Computed values

According to HSE06 on r2SCAN geometries, a Zn atom (bonded to 4 O; 3.66 Å from the defect) (the higher in coupling of 2 such) at interstitial H (charge -1; as H on metal; nearest metals Ga at 1.6 Å, Ga at 2.1 Å, Zn at 3.3 Å, In at 3.3 Å and Ga at 3.3 Å) in amorphous InGaZnO4 (a-InGaZnO4) (remark: such values missed their lab check; a learned potential made the glass; usually not the lowest form at this charge) has a ⁶⁷Zn C_Q of 26.1 MHz.